Calculated properties

r2SCAN+rVV10//rev-vdW-DF2 gives the reaction RhH(CO)4* → Rh(CO)4* + H* on Rh(111) precovered with 7.9 O per nm² (1.01 nm² cell) (remark: the same calculation in rev-vdW-DF2 missed its lab check on clean surfaces' barriers; a ligand is bound by another atom than usual; the layer rearranges into a higher form than its reference, and a lower one may exist; an adsorbed state may be short-lived; it may split as it lands; the search may have missed a lower arrangement of the layer; the saddle is mainly another motion than the bond's breaking; the slab's lower magnetic state isn't used) an activation energy (E$_a$) relative to the adsorbed reactant state of 0.20 eV.
r2SCAN predicts that Si on In's site next to interstitial H in zinc-blende InP in F-43m (charge 0, C3v symmetry) has a defect bond length d_H-Si from a single-k-point calculation in the 64-site supercell of 1.522 Å and a total spin moment m$_{spin}$ of 0 Bohr magnetons.
HSE06 gives Sr on Zr's site next to interstitial H in monoclinic ZrO2 in P21/c (in its lowest form at each charge) (remark: not checked against measurements) a trace of the relaxation volume tensor for q = -1, E$_F$ at the VBM of 16.2 Å³, a relaxation volume of the defect with charge -1, electron chemical potential at the CBM of 16.8 Å³, a change in formation energy per unit tensile biaxial strain in the (001) plane for charge state -1 with the Fermi level at the valence band maximum of -310 meV/% and a strain derivative of the defect formation energy under uniaxial tension along [100], charge state -1, Fermi level at the VBM of -153 meV/%.
a mean-field microkinetic model on rev-vdW-DF2 (worse than guessing on published processes) predicts that AB-type thermal ALD of Pt on Pt(111) (A = Pt(CH$_3$)$_2$(CO)$_2$, B = 1,3-cyclohexadiene) (doses: 10 Pa for 2 s then 100 Pa for 10 s, with 5 s purges, chd: 1,3-cyclohexadiene) (remark: this model missed its lab check; the model has no sink for the precursor's carbon, so any that stays limits growth; no growth of Pt, with solid C favoured; that may be false, as this functional puts deposition too far uphill; a gap in growth may be false, as a full layer can jam in the model) has a net per-cycle Pt growth at 200 °C of 0.00 atoms/nm².
optB88-vdW//rev-vdW-DF2 gives the surface reaction SiCl$_3$CH$_3$(a) → CH$_3$(a) + SiCl$_3$(a) on NiSi(010) terminated by both Ni and Si atoms (cell with b < a < c) (remark: the same calculation in rev-vdW-DF2 missed its lab check; a lower path, on which other bonds change too, may exist; only an estimate, as no saddle converged) an activation energy (E$_a$) relative to the adsorbed reactant state of 1.70 eV and an E$_a$,app (from the gas-phase reactant) of 1.17 eV.
PBEsol on HSE06 geometries gives the Hf$_{\mathrm{Al}}$–Si$_{\mathrm{Al}}$ center in AlN (charge +1, spin 1/2, about C1 symmetry, nucleus: Al with 4 N at 1.88 to 1.91 Å, 5.33 Å from the atom with the most spin) (remark: sensitive to the k-mesh; rough, as it's sensitive to the k-mesh; the isotropic part lacks core polarization) a ²⁷Al Fermi contact coupling A$_{iso}$ of 24.1 MHz and an axial part b of the aluminum-27 hyperfine interaction (A∥ = A$_{iso}$ + 2b) of 0.67 MHz.
r2SCAN gives an O atom (bonded to 3 Ga; 2.90 Å from the defect) at an O vacancy holding one H (charge +1; as H on metal; the missing O was bonded to 3 Ga; nearest metals Ga at 1.8 Å, Ga at 2.3 Å, Ga at 3.1 Å, Zn at 3.1 Å and Ga at 3.5 Å) in a-Ga-Zn-O (cation ratio Ga:Zn = 5:1) (remark: not checked against measurements; a learned potential made the glass; without the cell's charged background, about 0.2 eV higher per unit of positive charge; with the core hole its sign may differ) an initial-state O 1s core-level binding energy shift relative to the O average in the defect-free film of 0.62 eV and a change in the atom's initial-state O 1s binding energy on introducing the defect of 0.10 eV.
DD-PBE0 on HSE06 geometries predicts that the Ti$_{\mathrm{Hf}}$–H$_{\mathrm{i}}$ center in HfO$_2$ in Pca2$_1$, no. 29 (charge -2, spin 1/2, about C1 symmetry, nucleus: Ti with 7 O at 2.08 to 2.47 Å, part of the defect and with the most spin) (remark: transition-metal guests' couplings missed their lab check; the electron may be partly the host's own; the orbital term is left out, and may be large) has a dipolar hyperfine constant T for ⁴⁷Ti (A∥ = a$_{iso}$ + 2T) of 16.6 MHz.
harmonic transition-state theory on rev-vdW-DF2 gives the reaction SiH2Cl2* → SiHCl2* + H* on Si-terminated Mo3Si(110) precovered with 8.9 Cl per nm² (1.35 nm² cell) (remark: this method missed its lab check on clean surfaces' barriers; the barrier may be too low, as DFT didn't follow the whole path) a log10(s$_r$) at 300 °C, with s$_r$ the reactive sticking coefficient without blocking by the layer of -19.4.
HSE06 on r2SCAN geometries predicts that a Zn atom (bonded to 4 O; 3.52 Å from the defect) at an O vacancy holding two H (charge 0; as two H on metals; the missing O was bonded to 2 In and 2 Zn; nearest metals Zn at 2.1 Å, Zn at 2.1 Å, In at 2.2 Å, In at 2.8 Å and Zn at 3.2 Å) in a-In-Zn-O (cation ratio In:Zn = 1:5) (remark: such values missed their lab check; a learned potential made the glass) has an electric quadrupole interaction constant C_Q(⁶⁷Zn) of -14.1 MHz.
r2SCAN gives In in I4/mmm, no. 139 (bct, sheared along [1$\bar{1}$1] on (011), all other stress components zero) (remark: in r2SCAN the structure is unstable, or nearly so, even before it's strained) a length of the most stretched In–In bond at 0% shear strain of 3.401 Å, a length of the most stretched In–In bond at 1.4% shear strain of 3.426 Å, a length of the most stretched In–In bond at 3.5% shear strain of 3.470 Å, a length of the most stretched In–In bond at 5.2% shear strain of 3.509 Å, a length of the most stretched In–In bond at 6.1% shear strain of 3.530 Å and a length of the most stretched In–In bond at 7% shear strain of 3.550 Å.
r2SCAN gives the 17 O atoms (those within 4 Å of the defect) at an O vacancy holding one H (charge -1; as H on metal; the missing O was bonded to 2 In and 1 Ga; nearest metals In at 1.8 Å, In at 1.8 Å, Ga at 2.1 Å, In at 3.1 Å and Ga at 3.2 Å) in amorphous In-Ga-Zn oxide (In:Ga:Zn = 4:2:3) (remark: not checked against measurements; a learned potential made the glass; it may ionize in a larger cell; metals trap two of the electrons, and in HSE06 such forms are almost never as stable as charge +1; without the cell's charged background, about 0.2 eV higher per unit of positive charge) an initial-state ⟨E$_B$(defect) − E$_B$(no defect)⟩ for the O 1s level of the same atoms of -0.03 eV.
r2SCAN on r2SCAN+rVV10 geometries predicts that reacted InI3 (split into In (on Cu) and 3 × I (on Cu)) on bare Cu(111) (coverage 1.14 per nm²) (remark: other products may be lower) has a work function of the adsorbate-covered surface of 4.47 eV.
HSE06 ΔSCF on r2SCAN+rVV10 geometries predicts that an N atom (in N2, which has no bond to the surface; bonded to N; one of 2 alike) of reacted N2O (split into N2 (with no bond to the surface) and O (on Si)) on Cl/Si$_{0.5}$Ge$_{0.5}$(100)-(2×1) with two Cl per dimer, one on each atom (coverage = 0.82/nm2) (remark: one random arrangement of the alloy; other products may be lower; less sure, as electrons probably drifted into a level that the hole pulls down; a charge-transfer final state, so the main line may lie higher) has a N 1s binding energy (referenced to the vacuum level of the adsorbate-free surface, calibrated to one measured line) of 407.27 eV.
r2SCAN+rVV10 on r2SCAN geometries predicts that Ni interstitial in a-GeSe (charge state q = -1, electron chemical potential at midgap, average over the cells' most stable sites) (remark: not checked against measurements; a learned potential made the glass) has a solution energy referenced to bulk Ni of -0.09 eV and a solution energy relative to a free nickel atom of -4.94 eV.
r2SCAN gives a Ga atom (bonded to 5 O; 3.09 Å from the defect) at an O vacancy with two H 4.0 and 5.8 Å away (charge +2; as one H on metal and a hydroxyl; the missing O was bonded to 3 Ga; the metals nearest to the vacant site are Ga at 2.1 Å, Ga at 2.2 Å, Ga at 2.6 Å, Ga at 2.8 Å and Ga at 3.0 Å) in a-In-Ga-O (cation ratio In:Ga = 1:5) (remark: such values missed their lab check; a learned potential made the glass; includes a lasting rearrangement of the glass) a gallium-71 quadrupolar coupling C_Q of 10.3 MHz and a quadrupolar asymmetry of 0.69.
r2SCAN gives the F$_{\mathrm{O}}$–P$_{\mathrm{Si}}$ center in zircon (ZrSiO$_4$) (charge 0, atom: P with 3 O at 1.57 to 1.59 Å and 1 Si at 2.34 Å, part of the defect) a ground-state partial charge on phosphorus from Bader analysis of 2.30 e.
ωB97M-V//ωB97X-D3(BJ) gives the gas-phase insertion MoHCp(CO)3 + SiCl2 → Mo(SiHCl2)Cp(CO)3 (remark: this method missed its lab check on transition metals' reaction enthalpies) an enthalpy change from reactants to products at 298 K of -192.4 kJ/mol, a ΔG of reaction at 100 °C and 1 bar of -122.1 kJ/mol, a ΔG of reaction at 200 °C and 1 bar of -102.6 kJ/mol, a ΔG of reaction at 300 °C and 1 bar of -83.2 kJ/mol and a ΔG of reaction at 400 °C and 1 bar of -63.8 kJ/mol.
PBEsol ΔSCF on HSE06 geometries predicts that a Si atom (bonded to 2 O at 1.64 Å, 1 C at 1.86 Å and 1 Si at 2.53 Å; 1.5 Å from the defect's centre; 1.0 Å into the amorphous SiO2 from the interface at the C face (000-1) of 4H-SiC) at an O vacancy (charge 0; 1.5 Å into the amorphous SiO2 from the interface at the C face (000-1) of 4H-SiC) in a stack of nitrided SiO2 on the polar faces of 4H-SiC (remark: atoms' shifts narrowly missed their lab check; one small model of the interface; the frozen core made Si's shifts 12% too large in test molecules; includes this model's interface dipole) has a Si 2p binding energy minus its average over interior sites of the 4H-SiC without the defect of 1.07 eV, a Si 2p initial-state shift with respect to the average binding energy in the interior of the 4H-SiC without the defect of 0.70 eV and a screening contribution to the Si 2p binding-energy shift, referenced to the average peak position inside the 4H-SiC without the defect of 0.37 eV.
vdW-DF2 predicts that SiMe3(NMe2) adsorbed on bare ZrN(100) (coverage 0.73 per nm², intact) has a min. d(N–Zr), adsorbate N to surface Zr of 2.82 Å.
HSE06 ΔSCF on r2SCAN+rVV10 geometries predicts that a C atom (bonded to 3 H and C; C-C 1.53 Å; one of 2 alike) of intact adsorbed AlEt3 on β-Si$_3$N$_4$(0001) surface with 6.0 OH and 6.0 NH groups per nm² (coverage = 0.67/nm2) (remark: not checked against measurements; the surface is metastable, as it has a lower form) has a C 1s XPS chemical shift vs. C bonded to 3 H and one C in gaseous triethylaluminium of -0.62 eV.
HISS predicts that the Ca$_{\mathrm{Ga}}$–V$_{\mathrm{Ga}}$ center in β-Ga$_2$O$_3$ (4-fold O-coordinated Ga site (mean distance 1.84 Å) and 6-fold O-coordinated Ga site (mean distance 2.00 Å), total magnetic moment 0 μB for q = -2 and 1 μB for q = -3, metastable configuration for q = -2) (remark: one charge is never the lowest (negative U); may be a broken-symmetry spin state; the pair isn't bound at some charges; an unsure charge correction; such values missed their lab check) has a Franck–Condon energy E$_{FC}$ in final charge state -2, from the ground-state geometry of initial charge state -3 of 1.42 eV, a Huang–Rhys factor in charge state -2, starting from the geometry of charge state -3 of 35, an effective harmonic phonon energy of the q = -2 potential energy curve in the -2/-3 configuration coordinate diagram of 37 meV, a Franck–Condon energy E$_{FC}$ in final charge state -3, from the ground-state geometry of initial charge state -2 of 1.53 eV, a Huang–Rhys factor in charge state -3, starting from the geometry of charge state -2 of 34 and an effective harmonic phonon energy of the q = -3 potential energy curve in the -2/-3 configuration coordinate diagram of 41 meV.
PBEsol on HSE06 geometries gives Ni$_{\mathrm{Y}}$ in bixbyite Y$_2$O$_3$ (charge -1, spin 1, on the Y site with 6 O at a mean 2.28 Å, about S6 symmetry, nucleus: Ni with 6 O at 2.24 Å, part of the defect and with the most spin) (remark: transition-metal guests' couplings missed their lab check; the orbital term is left out, and may be large) an axial nickel-61 hyperfine coupling constant b (convention A∥ = a + 2b) of 9.54 MHz.
HSE06 ΔSCF on r2SCAN geometries predicts that a Zn atom (neighbours O at 1.93, 1.94 and 1.95 Å; H at 1.65 Å; nearest metal In at 2.91 Å; 1.65 Å from the defect) at an O vacancy holding two H (charge +2; as one H on metal and a hydroxyl; the missing O was bonded to 2 In and 1 Zn; nearest metals Zn at 1.9 Å, In at 2.0 Å, In at 2.0 Å, In at 3.2 Å and Zn at 3.9 Å) in a-In-Zn-O (cation ratio In:Zn = 1:2) (remark: not checked against measurements; a learned potential made the glass; without the cell's charged background, about 0.2 eV higher per unit of positive charge) has a Zn 2p chemical shift in binding energy, referenced to the average of all Zn sites in the defect-free film of 0.38 eV.